Simulation summary

Σ13(320) symmetric tilt grain boundary with a [001] tilt axis in bcc Fe | r2SCAN (remark: this method missed its lab check; r2SCAN probably overstates its magnetism; may depend on the cell's size) | σGB (grain boundary energy) 1.226 J/m² | boundary excess volume Vxs per unit area 0.30 Å